hydrogen-terminated silicon (100)-(2×1) with singly capped dimer atoms and 3.4 × 10¹⁴ cm⁻² of fluorine in place of hydrogen, recoil ejection of SiF from the surface, kick along the outward normal to the group SiF as a whole, which has 3 Si-Si bonds to the surface and whose Si lies 1.51 Å below the highest atom, 1.18 nm² cell at 0 K, one trajectory after a recoil of 8.689 eV | r2SCAN molecular dynamics | force pulling the SiF back (at 8.8 fs): 3.46 eV/Å | force pulling the SiF back (at 19.3 fs): 4.61 eV/Å | force pulling the SiF back (at 29.8 fs): 2.69 eV/Å | force pulling the SiF back (at 44.8 fs): 0.87 eV/Å | force pulling the SiF back (at 61.3 fs): 1.14 eV/Å | force pulling the SiF back (at 79.3 fs): 1.09 eV/Å